Mg8ZnGa2 (C2/m) | r²SCAN | average volume of magnesium atoms by Bader partitioning: 9.0 Å³ | average volume of zinc atoms by Bader partitioning: 50.1 Å³ | average volume of gallium atoms by Bader partitioning: 50.0 Å³
tetragonal Sr$_2$Ir$_3$ZnSn$_4$ (P$\bar{4}$m2) | r²SCAN | average volume of strontium atoms by Bader partitioning: 18.9 Å³ | average volume of iridium atoms by Bader partitioning: 27.9 Å³ | average volume of zinc atoms by Bader partitioning: 17.5 Å³ | average volume of tin atoms by Bader partitioning: 22.0 Å³
tetragonal AgPdF$_4$ (I4/mcm) | r²SCAN | average volume of silver atoms by Bader partitioning: 16.7 Å³ | average volume of palladium atoms by Bader partitioning: 13.8 Å³ | average volume of fluorine atoms by Bader partitioning: 12.5 Å³
trigonal CaMg$_2$N$_2$ (P$\bar{3}$m1) | r²SCAN | average volume of calcium atoms by Bader partitioning: 12.3 Å³ | average volume of magnesium atoms by Bader partitioning: 5.3 Å³ | average volume of nitrogen atoms by Bader partitioning: 21.2 Å³